DFT results

We ran r²SCAN+rVV10 on cubic BiIrY [F-43m] and found that its electrons per atom (filled shells, Y 4d) is 2.0, its band centre from the Fermi level (filled shells, Y 4d) is -2.24 eV, its electrons per atom (filled shells, Ir 5d) is 8.2, its band centre from the Fermi level (filled shells, Ir 5d) is -2.06 eV, its electrons per atom (filled shells, Bi 6s) is 1.6 and its band centre from the Fermi level (filled shells, Bi 6s) is -11.18 eV.

When Li2HgAlF8 [Cmmm] is calculated with r2SCAN meta-GGA, the electrons per atom (filled shells, Hg 5d) is 9.5, the band centre from the valence band top (filled shells, Hg 5d) is -4.81 eV, the electrons per atom (filled shells, Al 3p) is 0.5, the band centre from the valence band top (filled shells, Al 3p) is -3.34 eV, the electrons per atom (filled shells, F 2p) is 5.7 and the band centre from the valence band top (filled shells, F 2p) is -2.20 eV.

When NbV2Ga2 [C2/m] is calculated with r2SCAN meta-GGA, the electrons per atom (filled shells, Nb 4d) is 4.4, the band centre from the Fermi level (filled shells, Nb 4d) is -2.02 eV, the electrons per atom (filled shells, V 3d) is 3.9, the band centre from the Fermi level (filled shells, V 3d) is -1.35 eV, the electrons per atom (filled shells, Ga 4s) is 1.1 and the band centre from the Fermi level (filled shells, Ga 4s) is -6.76 eV.

When BiU3O4 [P4/mmm] is calculated with r²SCAN+U, the electrons per atom (filled shells, U 5f) is 2.9, the band centre from the Fermi level (filled shells, U 5f) is -1.33 eV, the electrons per atom (filled shells, O 2p) is 4.7 and the band centre from the Fermi level (filled shells, O 2p) is -5.50 eV.

When BaMgInSn2 [I-4m2] is calculated with r2SCAN meta-GGA, the electrons per atom (filled shells, Ba 5p) is 6.0, the band centre from the Fermi level (filled shells, Ba 5p) is -14.21 eV, the electrons per atom (filled shells, In 5s) is 1.2, the band centre from the Fermi level (filled shells, In 5s) is -5.99 eV, the electrons per atom (filled shells, In 5p) is 2.4 and the band centre from the Fermi level (filled shells, In 5p) is -3.41 eV.

When AgPdO2 [I4122] is calculated with r2SCAN meta-GGA, the electrons per atom (filled shells, Ag 4d) is 9.4, the band centre from the valence band top (filled shells, Ag 4d) is -3.94 eV, the electrons per atom (filled shells, Pd 4d) is 8.5, the band centre from the valence band top (filled shells, Pd 4d) is -2.54 eV, the electrons per atom (filled shells, O 2p) is 4.9 and the band centre from the valence band top (filled shells, O 2p) is -4.55 eV.

When monoclinic GaSr2GeAs [P2_1/m] is calculated with r²SCAN+rVV10, the electrons per atom (filled shells, Ga 4s) is 1.2, the band centre from the Fermi level (filled shells, Ga 4s) is -7.06 eV, the electrons per atom (filled shells, Ga 4p) is 2.2, the electrons per atom (filled shells, Ge 4s) is 1.5, the band centre from the Fermi level (filled shells, Ge 4s) is -8.08 eV and the electrons per atom (filled shells, Ge 4p) is 3.5.

When cubic TlSr [Pm-3m] is calculated with r2SCAN meta-GGA, the electrons per atom (filled shells, Tl 6s) is 1.7, the band centre from the Fermi level (filled shells, Tl 6s) is -6.50 eV, the electrons per atom (filled shells, Tl 6p) is 2.6 and the band centre from the Fermi level (filled shells, Tl 6p) is -1.19 eV.

When orthorhombic Ga2Pd2Ir [Cmmm] is calculated with r2SCAN meta-GGA, the electrons per atom (filled shells, Ga 4p) is 2.1 and the band centre from the Fermi level (filled shells, Ga 4p) is -4.81 eV.

When tetragonal GaZn3Cu4La2 [P-4m2] is calculated with r2SCAN meta-GGA, the electrons per atom (filled shells, Zn 3d) is 10, the band centre from the Fermi level (filled shells, Zn 3d) is -7.39 eV, the electrons per atom (filled shells, Ga 4s) is 1.3, the band centre from the Fermi level (filled shells, Ga 4s) is -6.29 eV, the electrons per atom (filled shells, Ga 4p) is 2.7 and the band centre from the Fermi level (filled shells, Ga 4p) is -2.43 eV.

We ran r2SCAN meta-GGA on tetragonal AcYO2S [P4mm] and found that its electrons per atom (filled shells, Y 4d) is 1.3, its band centre from the valence band top (filled shells, Y 4d) is -2.33 eV, its electrons per atom (filled shells, Ac 6d) is 1.3, its band centre from the valence band top (filled shells, Ac 6d) is -2.29 eV, its electrons per atom (filled shells, Ac 5f) is 0.4 and its band centre from the valence band top (filled shells, Ac 5f) is -1.75 eV.

We ran r²SCAN+rVV10 on C3H12F3N [Pnma] and found that its electrons per atom (filled shells, F 2p) is 5.6 and its band centre from the valence band top (filled shells, F 2p) is -1.28 eV.